Relaxed structures from a DFT study of interstitial H at the Cd core of the 30° Shockley partial in CdTe (F-43m)

They can include metastable forms and reference structures, such as a clean host or a free molecule. Learned potentials proposed many of the starting structures, and made any amorphous part.

The defect in the perfect supercell (Cd288HTe288, charge -1), relaxed in r2SCAN:
577
Lattice="24.0947 -22.7167 0 24.0947 22.7167 0 0 0 18.5481" pbc="T T T"
Te 24.097 -19.881 -0.001
Cd 26.772 -18.933 -0.001
Te 18.742 -16.09 0.001
Te 26.778 -16.092 -0.002
Cd 21.42 -15.147 0
Te 13.384 -12.304 0.001
Te 21.422 -12.306 -0.001
Cd 16.063 -11.362 0
Te 16.064 -8.522 0
Cd 10.706 -7.574 0.001
Cd 18.742 -7.578 -0.002
Te 34.788 -4.756 -0.001
Te 10.708 -4.735 0
Te 18.741 -4.738 -0.002
Cd 5.35 -3.788 0
Cd 13.385 -3.79 0
Cd 37.444 -3.769 0.016
Te 13.386 -0.952 0
Te 5.354 -0.948 0
Te 37.473 -0.924 0.008
Cd 8.03 -0.001 -0.001
Cd 16.064 -0.007 -0.001
Cd 40.157 0.007 -0.001
Te 8.031 2.837 -0.002
Te 16.063 2.83 0
Te 24.094 2.835 0
Te 32.125 2.838 0
Te 40.155 2.851 0.004
Cd 26.77 3.786 0
Cd 42.835 3.784 0
Te 26.768 6.624 0.003
Te 34.8 6.629 0.001
Cd 21.42 7.556 0.014
Cd 29.444 7.572 0.002
Cd 37.478 7.572 0
Te 21.42 10.387 0.022
Te 29.445 10.412 0.004
Cd 16.054 11.301 0.005
Cd 24.086 11.357 0.008
Cd 32.12 11.358 0.003
Te 24.114 14.195 0.022
Te 32.125 14.198 0.003
Cd 18.743 15.097 0.016
Cd 26.782 15.141 0.014
Te 26.772 17.982 0
Cd 21.388 18.913 -0.002
Cd 24.089 22.708 -0.002
Te 16.083 14.12 0.102
Cd 22.754 -18.938 2.317
Te 22.759 -16.096 2.317
Te 30.791 -16.092 2.317
Cd 17.402 -15.147 2.319
Cd 25.437 -15.149 2.316
Te 17.402 -12.306 2.319
Te 25.44 -12.308 2.316
Te 33.472 -12.302 2.312
Cd 12.044 -11.358 2.319
Cd 20.081 -11.363 2.317
Cd 28.12 -11.359 2.312
Te 12.046 -8.519 2.321
Te 20.081 -8.523 2.317
Te 28.127 -8.52 2.309
Te 36.118 -8.517 2.3
Cd 14.724 -7.576 2.319
Cd 22.76 -7.579 2.314
Cd 30.816 -7.577 2.294
Cd 38.791 -7.579 2.337
Te 6.692 -4.733 2.319
Te 14.725 -4.737 2.318
Te 22.759 -4.74 2.315
Te 30.782 -4.736 2.314
Te 38.817 -4.735 2.308
Cd 9.368 -3.787 2.318
Cd 17.403 -3.792 2.317
Cd 25.436 -3.789 2.313
Cd 33.463 -3.797 2.307
Cd 41.506 -3.806 2.289
Te 1.337 -0.95 2.318
Te 17.403 -0.954 2.318
Te 33.462 -0.951 2.316
Te 41.492 -0.957 2.315
Te 9.37 -0.947 2.318
Te 25.433 -0.949 2.317
Cd 4.012 -0.003 2.318
Cd 12.047 0 2.317
Cd 20.081 -0.008 2.316
Cd 28.112 -0.002 2.314
Cd 36.134 0.012 2.321
Cd 44.168 -0.013 2.312
Te 4.017 2.837 2.318
Te 12.048 2.837 2.316
Te 20.081 2.828 2.317
Te 28.109 2.838 2.319
Te 44.172 2.832 2.317
Te 36.136 2.852 2.321
Cd 6.694 3.787 2.317
Cd 14.725 3.788 2.316
Cd 22.758 3.777 2.323
Cd 30.786 3.786 2.317
Cd 38.817 3.789 2.321
Te 14.725 6.622 2.312
Te 22.759 6.613 2.333
Te 30.784 6.626 2.321
Te 38.817 6.63 2.321
Cd 9.375 7.579 2.315
Cd 17.411 7.554 2.323
Cd 25.431 7.572 2.324
Cd 33.46 7.573 2.319
Te 17.415 10.384 2.326
Te 25.431 10.409 2.329
Te 33.461 10.414 2.321
Cd 12.065 11.365 2.307
Cd 20.082 11.365 2.333
Cd 28.105 11.356 2.325
Te 28.118 14.196 2.334
Cd 22.76 15.136 2.337
Cd 30.79 15.144 2.325
Te 22.753 17.979 2.315
Cd 25.425 18.924 2.317
Te 20.094 14.196 2.372
Te 24.093 -19.884 4.636
Cd 26.769 -18.936 4.636
Te 18.74 -16.097 4.636
Te 26.773 -16.096 4.636
Cd 21.418 -15.152 4.635
Cd 29.451 -15.147 4.635
Te 13.384 -12.301 4.638
Te 21.419 -12.311 4.635
Te 29.452 -12.308 4.633
Cd 16.063 -11.361 4.637
Cd 24.098 -11.365 4.633
Cd 32.134 -11.361 4.629
Te 16.066 -8.521 4.637
Te 24.098 -8.526 4.631
Te 32.12 -8.522 4.632
Cd 10.706 -7.573 4.64
Cd 18.744 -7.578 4.637
Cd 26.778 -7.579 4.622
Cd 34.801 -7.577 4.624
Te 10.709 -4.734 4.636
Te 18.742 -4.739 4.636
Te 26.77 -4.738 4.633
Te 34.8 -4.734 4.629
Te 42.829 -4.74 4.627
Cd 5.348 -3.789 4.638
Cd 13.386 -3.788 4.636
Cd 21.421 -3.796 4.633
Cd 29.448 -3.79 4.631
Cd 37.483 -3.791 4.623
Te 21.422 -0.957 4.633
Te 45.507 -0.955 4.635
Te 5.354 -0.948 4.637
Te 13.386 -0.95 4.636
Te 29.446 -0.949 4.634
Te 37.475 -0.946 4.632
Cd 8.03 -0.001 4.636
Cd 16.064 -0.003 4.635
Cd 24.097 -0.003 4.638
Cd 32.124 -0.003 4.631
Cd 40.157 -0.012 4.632
Te 8.033 2.838 4.636
Te 16.064 2.834 4.635
Te 24.095 2.835 4.644
Te 32.122 2.839 4.636
Te 40.155 2.834 4.635
Cd 10.71 3.788 4.635
Cd 18.744 3.775 4.637
Cd 26.771 3.785 4.638
Cd 34.797 3.791 4.639
Cd 42.833 3.777 4.635
Te 10.712 6.625 4.634
Te 18.747 6.609 4.641
Te 26.77 6.624 4.644
Te 34.799 6.632 4.639
Cd 13.392 7.576 4.633
Cd 21.419 7.572 4.648
Cd 29.445 7.572 4.642
Cd 37.477 7.575 4.637
Te 13.389 10.411 4.633
Te 29.446 10.411 4.645
Cd 16.072 11.353 4.633
Cd 24.091 11.357 4.65
Cd 32.121 11.359 4.64
Te 16.068 14.19 4.635
Te 32.125 14.198 4.646
Te 26.769 17.982 4.638
Cd 21.412 18.915 4.637
Cd 24.087 22.707 4.637
Te 21.418 10.407 4.655
Te 24.099 14.195 4.66
Cd 18.748 15.133 4.687
Cd 26.771 15.141 4.651
Te 28.099 -8.525 6.949
Te 36.137 -8.515 6.947
Cd 30.774 -7.574 6.942
Cd 38.823 -7.578 6.938
Te 30.785 -4.734 6.949
Te 38.811 -4.734 6.946
Cd 33.467 -3.788 6.946
Cd 41.495 -3.803 6.947
Cd 36.139 -0.003 6.949
Cd 38.815 3.787 6.948
Cd 22.752 -18.94 6.955
Te 22.755 -16.098 6.954
Te 30.791 -16.093 6.953
Cd 25.432 -15.151 6.953
Cd 17.402 -15.149 6.954
Te 17.403 -12.308 6.955
Te 25.433 -12.311 6.953
Te 33.468 -12.305 6.951
Cd 12.045 -11.358 6.957
Cd 20.082 -11.364 6.954
Cd 28.113 -11.364 6.951
Te 12.049 -8.519 6.957
Te 20.085 -8.524 6.954
Cd 14.726 -7.575 6.955
Cd 22.765 -7.581 6.954
Te 6.693 -4.735 6.955
Te 14.725 -4.736 6.954
Te 22.757 -4.742 6.953
Cd 9.368 -3.788 6.955
Cd 17.403 -3.791 6.954
Cd 25.435 -3.795 6.953
Te 1.335 -0.952 6.956
Te 17.404 -0.953 6.953
Te 25.435 -0.955 6.955
Te 41.49 -0.955 6.953
Te 9.37 -0.949 6.954
Te 33.459 -0.945 6.95
Cd 4.01 -0.006 6.955
Cd 12.047 0 6.954
Cd 20.084 -0.014 6.952
Cd 28.112 -0.004 6.954
Cd 44.167 -0.013 6.954
Te 4.016 2.835 6.955
Te 12.049 2.837 6.953
Te 20.087 2.823 6.951
Te 28.109 2.836 6.957
Te 36.137 2.841 6.953
Te 44.17 2.832 6.954
Cd 6.692 3.785 6.954
Cd 14.728 3.787 6.953
Cd 22.757 3.794 6.961
Cd 30.785 3.784 6.956
Te 14.727 6.623 6.953
Te 22.753 6.631 6.973
Te 30.786 6.624 6.959
Te 38.817 6.629 6.953
Cd 9.376 7.574 6.953
Cd 17.405 7.574 6.952
Cd 25.43 7.574 6.963
Cd 33.46 7.576 6.957
Te 17.407 10.406 6.954
Te 25.429 10.411 6.971
Te 33.462 10.415 6.959
Cd 12.054 11.364 6.952
Cd 20.084 11.365 6.976
Cd 28.103 11.359 6.964
Te 20.068 14.201 7.021
Te 28.101 14.198 6.976
Cd 22.744 15.132 6.977
Cd 30.776 15.142 6.963
Te 22.748 17.977 6.96
Cd 25.42 18.922 6.956
Te 16.083 14.193 9.227
Te 24.092 -19.884 9.274
Cd 26.768 -18.937 9.273
Te 18.741 -16.093 9.273
Te 26.771 -16.097 9.272
Cd 21.419 -15.149 9.273
Cd 29.448 -15.149 9.271
Te 13.386 -12.304 9.275
Te 21.42 -12.309 9.273
Te 29.447 -12.31 9.27
Cd 16.064 -11.362 9.274
Cd 24.1 -11.364 9.273
Cd 32.129 -11.364 9.272
Te 16.066 -8.522 9.274
Te 24.102 -8.524 9.274
Te 32.1 -8.525 9.261
Cd 10.708 -7.573 9.275
Cd 18.744 -7.578 9.272
Cd 26.783 -7.579 9.28
Cd 34.774 -7.576 9.256
Te 42.831 -4.758 9.255
Te 10.708 -4.734 9.274
Te 18.742 -4.739 9.272
Te 26.771 -4.739 9.272
Te 34.797 -4.733 9.263
Cd 5.351 -3.791 9.273
Cd 13.385 -3.789 9.273
Cd 21.421 -3.795 9.273
Cd 29.45 -3.792 9.27
Cd 37.48 -3.792 9.271
Te 5.354 -0.95 9.273
Te 13.386 -0.951 9.272
Te 21.421 -0.957 9.273
Te 29.448 -0.951 9.272
Te 45.507 -0.953 9.274
Te 37.474 -0.946 9.266
Cd 8.03 -0.002 9.273
Cd 16.064 -0.005 9.272
Cd 24.097 -0.006 9.272
Cd 32.127 -0.005 9.274
Cd 40.149 0.009 9.263
Te 8.033 2.837 9.272
Te 16.065 2.832 9.271
Te 24.096 2.832 9.274
Te 32.124 2.838 9.274
Te 40.153 2.85 9.268
Cd 10.71 3.787 9.273
Cd 18.747 3.769 9.267
Cd 26.772 3.785 9.277
Cd 34.799 3.79 9.268
Cd 42.834 3.781 9.273
Te 10.711 6.624 9.272
Te 18.751 6.601 9.258
Te 26.771 6.623 9.28
Te 34.8 6.631 9.274
Cd 13.392 7.575 9.275
Cd 21.41 7.601 9.291
Cd 29.446 7.571 9.278
Cd 37.479 7.571 9.274
Te 13.387 10.41 9.27
Te 21.398 10.436 9.315
Te 29.447 10.41 9.281
Cd 16.067 11.36 9.28
Cd 24.076 11.365 9.284
Cd 32.121 11.358 9.279
Te 24.065 14.202 9.312
Te 32.127 14.197 9.277
Cd 26.74 15.139 9.293
Te 26.773 17.98 9.271
Cd 21.402 18.919 9.287
Cd 24.087 22.706 9.276
Cd 18.792 15.097 9.42
Cd 38.751 -7.594 11.485
Cd 41.483 -3.772 11.541
Cd 22.754 -18.934 11.592
Te 22.759 -16.092 11.592
Te 30.786 -16.095 11.589
Cd 17.402 -15.147 11.592
Cd 25.438 -15.147 11.592
Te 17.403 -12.306 11.592
Te 25.44 -12.307 11.592
Te 33.462 -12.308 11.59
Cd 12.045 -11.36 11.594
Cd 20.082 -11.363 11.592
Cd 28.12 -11.359 11.593
Te 12.048 -8.52 11.594
Te 20.082 -8.523 11.592
Te 28.129 -8.52 11.596
Te 36.078 -8.522 11.577
Cd 14.726 -7.576 11.592
Cd 22.761 -7.579 11.592
Cd 30.819 -7.579 11.611
Te 6.691 -4.734 11.594
Te 14.725 -4.737 11.591
Te 22.759 -4.74 11.591
Te 30.782 -4.737 11.588
Te 38.811 -4.745 11.579
Cd 9.367 -3.789 11.593
Cd 17.403 -3.792 11.59
Cd 25.438 -3.791 11.592
Cd 33.464 -3.799 11.589
Te 1.338 -0.954 11.592
Te 17.403 -0.954 11.59
Te 25.435 -0.951 11.591
Te 33.465 -0.952 11.588
Te 9.369 -0.95 11.592
Te 41.483 -0.927 11.58
Cd 4.011 -0.006 11.591
Cd 12.047 -0.004 11.59
Cd 20.081 -0.008 11.591
Cd 28.113 -0.004 11.592
Cd 36.138 0.012 11.58
Cd 44.167 -0.007 11.594
Te 4.016 2.835 11.59
Te 12.047 2.833 11.59
Te 20.081 2.828 11.591
Te 28.111 2.836 11.594
Te 44.173 2.839 11.592
Te 36.137 2.852 11.587
Cd 6.692 3.784 11.59
Cd 14.725 3.784 11.589
Cd 22.756 3.782 11.591
Cd 30.788 3.784 11.594
Cd 38.819 3.787 11.592
Te 14.726 6.617 11.592
Te 22.758 6.617 11.592
Te 30.786 6.624 11.596
Te 38.818 6.629 11.592
Cd 17.416 7.545 11.574
Cd 9.369 7.575 11.588
Cd 25.429 7.577 11.597
Cd 33.462 7.572 11.595
Te 17.436 10.368 11.556
Te 25.426 10.412 11.601
Te 33.463 10.412 11.596
Cd 12.056 11.361 11.592
Cd 28.099 11.355 11.598
Cd 20.063 11.503 11.613
Te 28.112 14.195 11.595
Cd 22.614 15.096 11.606
Cd 30.784 15.143 11.594
Te 22.765 17.958 11.582
Cd 25.426 18.917 11.589
Te 19.941 14.296 11.852
Te 15.952 14.03 13.712
Te 24.103 -19.867 13.91
Cd 26.78 -18.926 13.91
Te 18.742 -16.089 13.911
Te 26.781 -16.087 13.91
Cd 21.42 -15.147 13.911
Cd 29.459 -15.139 13.911
Te 13.385 -12.304 13.912
Te 21.422 -12.306 13.91
Te 29.462 -12.301 13.91
Cd 16.064 -11.362 13.911
Cd 24.101 -11.362 13.91
Cd 32.143 -11.348 13.918
Te 16.065 -8.522 13.911
Te 24.102 -8.522 13.909
Te 32.175 -8.512 13.92
Cd 10.707 -7.575 13.912
Cd 18.743 -7.577 13.91
Cd 26.782 -7.577 13.909
Te 34.789 -4.756 13.899
Te 10.708 -4.736 13.911
Te 18.742 -4.738 13.909
Te 26.775 -4.736 13.909
Te 42.856 -4.61 13.858
Cd 5.346 -3.791 13.913
Cd 13.385 -3.791 13.91
Cd 21.42 -3.793 13.909
Cd 29.457 -3.792 13.912
Cd 37.445 -3.77 13.873
Te 5.351 -0.951 13.911
Te 13.385 -0.953 13.909
Te 21.42 -0.955 13.909
Te 29.451 -0.95 13.909
Te 37.476 -0.925 13.893
Te 45.526 -0.925 13.911
Cd 0.008 0.01 13.909
Cd 8.026 -0.007 13.911
Cd 16.063 -0.006 13.909
Cd 24.097 -0.003 13.91
Cd 32.132 -0.006 13.908
Cd 40.163 -0.002 13.92
Te 8.024 2.831 13.91
Te 16.063 2.829 13.908
Te 24.095 2.835 13.911
Te 32.126 2.837 13.911
Te 40.157 2.845 13.909
Cd 10.701 3.771 13.91
Cd 18.741 3.777 13.91
Cd 26.771 3.786 13.911
Cd 34.803 3.786 13.911
Cd 42.834 3.785 13.911
Te 10.69 6.605 13.908
Te 18.741 6.61 13.908
Te 26.769 6.624 13.915
Te 34.802 6.628 13.913
Cd 13.366 7.546 13.91
Cd 21.414 7.572 13.905
Cd 29.444 7.572 13.915
Cd 37.48 7.572 13.912
Te 13.338 10.369 13.919
Te 21.411 10.401 13.89
Te 29.445 10.411 13.916
Cd 16.032 11.235 13.856
Cd 24.076 11.364 13.923
Cd 32.12 11.358 13.913
Te 24.094 14.199 13.892
Te 32.125 14.197 13.913
Cd 26.762 15.139 13.909
Te 26.768 17.981 13.912
Cd 21.453 18.947 13.89
Cd 34.895 -7.617 14.019
Cd 18.345 15.375 14.528
H 17.309 15.971 16.071
Cd 22.761 -18.928 16.23
Te 22.762 -16.087 16.229
Te 30.803 -16.08 16.228
Cd 17.403 -15.147 16.23
Cd 25.44 -15.144 16.229
Te 17.403 -12.306 16.23
Te 25.442 -12.304 16.228
Te 33.507 -12.276 16.226
Cd 12.044 -11.36 16.231
Cd 20.082 -11.362 16.229
Cd 28.122 -11.357 16.227
Cd 36.168 -11.212 16.221
Te 12.047 -8.52 16.231
Te 20.083 -8.522 16.229
Te 28.123 -8.518 16.227
Te 36.425 -8.418 16.229
Cd 14.725 -7.576 16.229
Cd 22.762 -7.578 16.227
Cd 30.809 -7.581 16.224
Cd 39.542 -7.345 16.184
Te 6.692 -4.735 16.23
Te 14.725 -4.737 16.229
Te 22.758 -4.739 16.227
Te 30.796 -4.737 16.225
Te 38.765 -4.611 16.218
Cd 9.367 -3.79 16.23
Cd 17.402 -3.792 16.228
Cd 25.437 -3.791 16.227
Cd 33.484 -3.792 16.223
Cd 41.478 -3.787 16.194
Te 9.369 -0.951 16.229
Te 17.402 -0.954 16.228
Te 25.435 -0.951 16.228
Te 1.341 -0.947 16.229
Te 33.467 -0.948 16.226
Te 41.502 -0.921 16.239
Cd 4.015 0.001 16.23
Cd 12.047 -0.005 16.229
Cd 20.081 -0.009 16.227
Cd 28.114 -0.003 16.227
Cd 36.147 -0.003 16.223
Cd 44.173 0.006 16.229
Te 4.022 2.842 16.229
Te 12.047 2.831 16.228
Te 20.081 2.828 16.228
Te 28.109 2.838 16.23
Te 36.141 2.843 16.228
Te 44.18 2.85 16.23
Cd 6.698 3.798 16.229
Cd 14.726 3.779 16.228
Cd 22.756 3.786 16.229
Cd 30.787 3.784 16.229
Cd 38.82 3.786 16.228
Te 14.724 6.612 16.226
Te 22.751 6.622 16.23
Te 30.785 6.624 16.232
Te 38.819 6.629 16.23
Cd 9.389 7.604 16.227
Cd 17.402 7.569 16.226
Cd 25.425 7.573 16.233
Cd 33.461 7.573 16.231
Te 17.395 10.397 16.215
Te 25.428 10.41 16.236
Te 33.462 10.413 16.232
Cd 20.09 11.304 16.229
Cd 28.101 11.359 16.234
Te 28.108 14.198 16.232
Cd 22.798 15.136 16.231
Cd 30.782 15.142 16.231
Te 22.752 17.98 16.229
Cd 25.421 18.925 16.231
Te 20.167 14.123 16.312
Cd 34.882 -7.618 18.427
Cd 29.456 -15.142 18.544
Te 29.462 -12.303 18.544
Cd 24.101 -11.362 18.546
Cd 32.143 -11.35 18.533
Te 24.102 -8.522 18.545
Te 32.168 -8.514 18.532
Cd 26.782 -7.576 18.543
Te 42.823 -4.758 18.524
Te 26.774 -4.735 18.544
Cd 21.42 -3.793 18.545
Cd 29.456 -3.791 18.538
Te 21.42 -0.955 18.546
Te 45.511 -0.955 18.544
Te 29.45 -0.949 18.545
Cd 24.096 -0.003 18.545
Cd 32.131 -0.005 18.544
Cd 10.708 3.785 18.545
Cd 18.741 3.777 18.545
Cd 34.802 3.787 18.545
Te 10.706 6.62 18.545
Te 18.741 6.61 18.545
Cd 13.382 7.573 18.539
Te 13.367 10.402 18.527
